Calculated properties

crystal  symmetry  system  functional  remark  result
orthorhombic Sc4MoAl3  Fmmm, orthorhombic  -  PBEsol  doubtful: the average over energy may be far from the value at the Fermi level itself, and can even change the other way  average DOS within approximately ±0.4 eV of the Fermi level 0.685 states/eV per atom
tetragonal Mn2FeNi  I-4m2, tetragonal  -  HSE06  doubtful: it includes the strain energy of another functional's geometry  E_form 0.68 eV per atom
LiNbO3-type MgTiO3  R3c, rhombohedral  strontium substituting for titanium, 1 in every 8 substituted  PBEsol  -  total magnetic moment per cell 2 μ_B; largest local magnetic moment (spin contribution) 0.394 μ_B
rock salt InP  Fm-3m, cubic  antimony substituting for phosphorus, 1 in every 16 substituted  MACE-MPA-0 (machine-learned potential)  -  energy of substitution 0.33 eV
tetragonal Ba2IrO4  I4/mmm, tetragonal  cesium substituting for barium, dopant: Cs, 10%  r²SCAN  -  cell parameter a 4.002 angstrom; lattice parameter c 13.51 angstrom; average distance from the dopant site to its 9 nearest neighbors 2.957 angstrom; volume change per atom 0.718 %
MgCd7Te8  Fmm2  neutral Te vacancy (site 3 of 4), 32-atom cell, from the pure elements  r²SCAN  -  E_form 2.94 eV
tetragonal Ti2Ir  I4/mmm, tetragonal  -  PBEsol  -  cell volume per atom 14.9 Å³/atom
RbAlPH  P63mc  Si substituting for P, 1 in 18  r2SCAN+rVV10  -  energy of substitution 2.59 eV